r2SCAN+D3(BJ) run on Mo₃ZrS₈ in #44, -2% biaxial strain in the (010) plane (remark: doubtful: the average over energy may be far from the value at the Fermi level itself, and can even change the other way) finished: density of states within about 0.4 eV of the Fermi level = 0.255 states/eV per atom